Calculated properties

[DFT-PBEsol] tetragonal La2NiSiS6 in P4/mmm: lattice constant a = 4.531 Å, lattice constant c = 9.031 Å, density = 4.988 g/cm³, mean distance to the nearest neighbour = 2.430 Å, shortest distance from S to its first shell of neighbours = 2.257 Å, longest distance from S to its first shell of neighbours = 2.266 Å
[DFT (LDA)] cupric telluride, atomically thin sheet (remark: doubtful): density of states within about 0.2 eV of the Fermi level = 0.301 states/eV per atom
[HSEsol] PbFeO2 in P4/mmm: largest spin moment on one atom = 3.472 μB
[GFN1-xTB (tight binding)] rhombohedral SnSi4Ge5 in R3m: volume = 24.0 Å³/atom
[rigid-ion Morse (force field)] cubic BST 50/50 in Fm-3m, biaxially strained by +1.2% in the (001) plane: energy relative to the unstrained cell = 2.477 meV/atom, mean in-plane stress, positive in tension = 2.607 GPa
[MACE-MPA-0 (machine-learned potential)] monoclinic PdPTe in Cm (remark: doubtful: it relaxed to a cell whose proportions differ from the given one's by over 8%): energy of formation = -0.14 eV/atom
[DFT-PBEsol] monoclinic TaNb2VO10 in Pm, P = 12 GPa: lattice constant a = 3.832 Å, lattice constant b = 3.699 Å, lattice constant c = 12.43 Å, density = 5.444 g/cm³, mean distance to the nearest neighbour = 1.814 Å, shortest distance from O to its first shell of neighbours = 1.605 Å
[DFT-PBE] B2 CuPd in Pm-3m: density = 10.30 g/cm³, mean distance to the nearest neighbour = 2.611 Å, lattice constant a = 3.015 Å, mean distance from the Cu site to its 8 nearest neighbours = 2.611 Å; vs experiment: a = 2.995 Å (CsCl type (B2))
[DFT-PBEsol] CoHgAsBr in P3m1: energy of formation = -0.09 eV/atom
[DFT-PBEsol] tetragonal Ga3N2As in I-4m2: density of states within about 0.2 eV of the Fermi level = 0.095 states/eV per atom
[rev-vdW-DF2] Sn2NF in Pmn21, -3% uniaxial strain along [100], other dimensions held: energy relative to the unstrained cell = 5.153 meV/atom, uniaxial stress, positive in tension = -2.633 GPa
[HSE06@PBE] MgCdZn2O4 in Pm, +1.6% biaxial strain in the (001) plane: calculated band gap = 2.23 eV
[DFT (r2SCAN)] trigonal Pb5C3Ge2 in P3m1, P = 4.5 GPa: density of states within about 0.2 eV of the Fermi level = 0.265 states/eV per atom
[DFT-PBE] orthorhombic TaTi2VSi4 in Pmm2, cell parameters taken from HfTi2VSi4: density of states within about 0.2 eV of the Fermi level = 0.658 states/eV per atom
[DFT-PBEsol] Sr2Hf2SiCl5 in Immm, +0.5% biaxial strain in the (010) plane (remark: doubtful): density of states within about 0.2 eV of the Fermi level = 0.244 states/eV per atom
[PET-MAD-S 1.6 (machine-learned potential)] InAlN2 in P3m1: bulk modulus = 170 GPa
[DFT (r2SCAN)] tetragonal KScTi2O6 in P4/mmm: calculated smallest direct gap = 2.275 eV
[DFT-PBE] Sr2Au3Sb3O8 in R32: energy of formation = -1.06 eV/atom
[PET-MAD-S 1.6 (machine-learned potential)] rhombohedral WSiC2 in R3m: elastic constant C44 = 87.62 GPa, Poisson's ratio (Hill average) = 0.295, longitudinal speed of sound in a polycrystal = 6.714 km/s, transverse speed of sound in a polycrystal = 3.620 km/s, elastic Debye temperature = 534.5 K
[DFT-PBEsol] orthorhombic Ti3VSi8 in C222: density of states within about 0.4 eV of the Fermi level = 0.319 states/eV per atom
[RPBE] monoclinic Hf3ZrTi2N6 in Pm: density of states within about 0.4 eV of the Fermi level = 0.369 states/eV per atom
[DFT-PBE] trigonal TaWN2 in P3m1, ε_[0001] = -1%, uniaxial: volume = 12.6 Å³/atom
[MS2] cubic Sr2NiWO6 in Fm-3m (remark: doubtful: it includes the strain energy of another functional's geometry): energy of formation = -2.42 eV/atom
[r²SCAN+rVV10] trigonal Ga2NP in P3m1, (0001)-plane biaxial strain: +3%, cell clamped out of plane: calculated band gap = 0.00 eV